Relaxed structures from a DFT study of the aqueous cleavage of the Si-O bond of Si(OH)2-O in the ring Si(OH)2O(SiH2O)3 (a cluster model of SiO2) by H3PO4; 3 further explicit waters

They can include metastable forms and fragments. Learned potentials proposed many of the starting structures.

An intermediate (17 H, 13 O, 1 P and 4 Si atoms, singlet), relaxed in B3LYP-D4 in a continuum of water:
35
pbc="F F F"
O 0.337 -1.204 -1.818
Si 0.034 -0.549 -0.331
O -1.232 -0.938 0.631
O -1.389 0.585 -1.256
Si -3.002 0.707 -0.804
O -3.113 1.464 0.639
Si -2.314 1.851 2.019
O -0.766 2.262 1.664
Si 0.431 2.368 0.557
O 0.841 0.859 0.028
O 2.362 -2.129 2.597
P 2.501 -1.677 1.191
O 3.145 -0.225 1.082
O 3.442 -2.637 0.381
O 1.168 -1.611 0.418
O -0.519 1.927 -3.258
O -0.479 -2.116 2.966
O 2.866 -2.368 -2.154
H -0.18 -0.896 -2.575
H -0.995 -1.402 1.477
H -3.628 -0.621 -0.758
H -3.62 1.571 -1.829
H -2.987 3.026 2.602
H -2.308 0.711 2.952
H 1.628 2.92 1.215
H -0.011 3.196 -0.581
H 0.504 -2.13 2.958
H 2.52 0.413 0.668
H 3.297 -2.572 -0.625
H -1.161 2.011 -3.982
H -1.079 1.137 -2.061
H -0.315 2.839 -2.993
H -0.717 -1.558 3.722
H 1.952 -2 -2.122
H 2.788 -3.212 -2.624
